Calculated properties

A (100)-oriented surface of Mo1 S2 Se2 W1 in Pmc2_1, #26 was studied in r²SCAN+rVV10, where its surface energy σ equals 1.53 J/m².
Within r²SCAN, a (0001)-oriented surface of Ga1 In3 O6 in R3, #146 is found to have a surface energy σ of 1.27 J/m².
A (001)-oriented surface of Al4 La2 O15 Sr6 in C2, #5 was studied in r²SCAN (remark: perhaps lowered by a distortion), where its surface energy σ equals 1.11 J/m².
A (100)-oriented surface of nitryl fluoride in Cmc2_1, #36 was studied in r²SCAN+rVV10, where its surface energy σ equals 0.08 J/m².
A (11-24)-oriented surface of Be1 K1 Sb1 in P6_3/mmc, #194 was studied in r²SCAN, where its surface energy σ equals 0.49 J/m².
Within r²SCAN, a (100)-oriented surface of Ba6 Ca1 Ge4 N12 Sr3 in P1, #1 is found to have a surface energy σ of 0.77 J/m².
A (112)-oriented surface of As1 In2 P1 in P-4m2, #115 was studied in r²SCAN+rVV10, where its surface energy σ equals 0.76 J/m².
The (201) surface of K3NaMg2Si2O8 in Pca21 was studied in r²SCAN+rVV10 (remark: may be polar), where its surface energy σ equals 1.09 J/m².
A (210)-oriented surface of Ca1 O2 Sc1 in Fd-3m, #227 was studied in r²SCAN, where its surface energy σ equals 0.98 J/m².
The (11-20) surface of In2Ta4O11 in R-3c was studied in r²SCAN, where its surface energy σ equals 0.79 J/m².
The (10-11) surface of Pt2Ga3 in P63/mmc was studied in GGA-PBEsol, where its surface energy σ equals 1.18 J/m².
Within r²SCAN, the (111) surface of CuAlO2 in I-42d is found to have a surface energy σ of 1.37 J/m².
Within r²SCAN, the (110) surface of HfMo in Pm-3m is found to have a surface energy σ of 2.13 J/m².
Within r²SCAN+rVV10, a (10-17)-oriented surface of lithium metavanadate in R-3, #148 is found to have a surface energy σ of 0.64 J/m².
Within r²SCAN+rVV10, a (01-1)-oriented surface of Br5 Na2 Sb1 in P-1, #2 is found to have a surface energy σ of 0.20 J/m².
The (2-1-12) surface of ScAlTeO6 in P312 was studied in r²SCAN, where its surface energy σ equals 1.52 J/m².
A (11-21)-oriented surface of Be3 V2 Zn1 in P6_3/mmc, #194 was studied in GGA-PBEsol, where its surface energy σ equals 2.97 J/m².
Within r²SCAN, a (411)-oriented surface of Ga3 Mg5 in I4/mcm, #140 is found to have a surface energy σ of 0.72 J/m².
Within r²SCAN, a (110)-oriented surface of Ba2 Cs2 F24 Ga4 Mg7 in Fd-3m, #227 is found to have a surface energy σ of 0.47 J/m².
Within r²SCAN+rVV10, a (0001)-oriented surface of Ge4 Mg1 Te5 in R-3m, #166 is found to have a surface energy σ of 0.41 J/m².
Within r²SCAN, a (001)-oriented surface of C3 Pr4 Si8 W8 in P4/mmm, #123 (same orientation, cut at a different position) is found to have a surface energy σ of 1.66 J/m².
The (102) surface of LaMgSb2 in Pbcm was studied in r²SCAN+rVV10, where its surface energy σ equals 0.73 J/m².
Within r²SCAN+rVV10, a (20-21)-oriented surface of ReB2-type ruthenium diboride is found to have a surface energy σ of 2.79 J/m².
A (10-11)-oriented surface of Nb5 P1 S4 in P-6m2, #187 was studied in r²SCAN, where its surface energy σ equals 1.53 J/m².
A (100)-oriented surface of Rh2 Y2 Zr3 in C2/c, #15 was studied in r²SCAN, where its surface energy σ equals 1.18 J/m².
Within r²SCAN, a (102)-oriented surface of Al1 Ga1 Ge1 N4 Zn1 in I-4, #82 is found to have a surface energy σ of 2.14 J/m².
Within r²SCAN+rVV10, the (011) surface of TlHg2Cl5 in P21/m is found to have a surface energy σ of 0.19 J/m².
Within r²SCAN+rVV10, a (11-26)-oriented surface of stannous sulfide in R3m, #160 (remark: perhaps lowered by a distortion) is found to have a surface energy σ of 0.33 J/m².
Within r²SCAN, a (110)-oriented surface of Ga12 Na4 P10 Zn1 in I-43m, #217 is found to have a surface energy σ of 0.69 J/m².
Within r²SCAN, a (10-11)-oriented surface of Co3 Ge2 Mn3 Si1 in P-62m, #189 is found to have a surface energy σ of 1.61 J/m².
A (012)-oriented surface of La1 S1 Se1 in P2_1/c, #14 was studied in r²SCAN, where its surface energy σ equals 0.59 J/m².
A (011)-oriented surface of La1 Na1 O6 Rh2 in Pmn2_1, #31 was studied in r²SCAN, where its surface energy σ equals 1.24 J/m².